Within r²SCAN, Au located at the Σ5 (001) twist grain boundary of bcc Mo (one solute per 0.99 nm² of boundary area) (remark: only its sign was checked against measurements) is found to have a Rice-Wang change in the work of separation per solute atom (negative if embrittling) (solute left where the cleavage finds it) of -1.27 eV and a change in the work of separation per area (solute left where the cleavage finds it) of -0.20 J/m².

Ru at the coincidence interface of Ir(111) with Ti(0001) (one solute atom per 1.02 nm², matched at 16:13 surface cells, rotated by 13.9°, Ti strained by 2.7% and 2.7%) was studied in RPBE (remark: the same calculation in r2SCAN missed its lab check; an idealized interface, with no sites tried inside the Ti; the interface's composition is only metastable; a lower structure may exist; the conductor would break within itself first), where its Rice-Wang change in the work of separation per solute atom (negative if embrittling) (solute on the Ir fracture surface) equals -0.12 eV.

interfacial Pt in Mo(110)/bcc Ta(110) matched in a coincidence cell (one impurity atom per 0.63 nm², near-coincidence match of 9:8 surface cells, in-plane rotation 19.5°, misfit accommodated by straining the tantalum 1.1% and 1.1%) was studied in r²SCAN (remark: this method missed its lab check; an idealized interface, with no sites tried inside the Ta; an atom of the conductor has entered the other material), where its Rice-Wang change in the work of separation per solute atom (negative if embrittling) (solute on the Mo fracture surface) equals -0.59 eV and its change in the work of separation per area (solute on the Mo fracture surface) equals -0.15 J/m².

θ-CuAl$_{2}$ with Mg substituted on Cu sites at the (112)[1$\bar{1}$0] symmetric tilt grain boundary (one solute per 0.83 nm² of boundary area) was studied in r²SCAN (remark: not checked against measurements; the fracture surfaces are metastable), where its Rice-Wang change in the work of separation per solute atom (negative if embrittling) (solute left where the cleavage finds it) equals -0.51 eV, its change in the work of separation per area (solute left where the cleavage finds it) equals -0.10 J/m² and its free-surface segregation energy from a substitutional site in bulk CuAl2 (negative if bound) (solute left where the cleavage finds it) equals -1.52 eV.

Ga at the Mo(110)/TiN(111) coincidence interface with Ti-terminated TiN (1 solute per 0.98 nm², 14:13 surface unit cell match, twist angle 0.8°, TiN strain 0.2% and -2.7%) was studied in r²SCAN (remark: this method missed its lab check; an idealized interface, with no sites tried inside the TiN), where its Rice-Wang change in the work of separation per solute atom (negative if embrittling) (solute on the Mo fracture surface) equals -0.81 eV and its change in the work of separation per area (solute on the Mo fracture surface) equals -0.13 J/m².

Zr at the Σ13 (510)[001] STGB in fcc Cu (one solute per 0.98 nm² of boundary area) was studied in r²SCAN (remark: only its sign was checked against measurements), where its Rice-Wang change in the work of separation per solute atom (negative if embrittling) (solute at its most stable site on either fracture surface) equals 1.29 eV and its change in the work of separation per area (solute at its most stable site on either fracture surface) equals 0.21 J/m².

an Mo-site Cu substitution at the coincidence interface joining tetragonal MoSi$_{2}$(110) to O-terminated α-quartz-type SiO$_{2}$(0001) (1 solute per 1.59 nm², 9:7 surface unit cell match, twist angle 19°, SiO$_{2}$ strain 4.4% and 4%) was studied in RPBE (remark: the same calculation in r2SCAN missed its lab check; an idealized interface, with no sites tried inside the SiO2; the partner has distorted; the conductor would break within itself first; the fracture surfaces are metastable; the bare oxygen-rich face may have a lower form), where its Rice-Wang change in the work of separation per solute atom (negative if embrittling) (solute on the MoSi2 fracture surface) equals -0.61 eV.

S at the coincidence interface of Cu(111) with two sheets of 2H-MoS2 (1 solute per 1.04 nm², 19:12 surface unit cell match, twist angle 6.6°, MoS$_{2}$ strain -0.2% and -0.2%) was studied in rev-vdW-DF2 (remark: the same calculation in r2SCAN missed its lab check; an idealized interface, with no sites tried inside the MoS2), where its Rice-Wang change in the work of separation per solute atom (negative if embrittling) (solute on the Cu fracture surface) equals -0.97 eV.